Computed values

orthorhombic AlGaNP [Pmm2], (001) biaxial strain, ε = +2% by PBE → volume 16 Å³/atom
rhombohedral BeSnSe2 [R-3m] by PBE (remark: doubtful) → lowest optical phonon frequency at Γ (imaginary shown as negative) 65.49 cm-1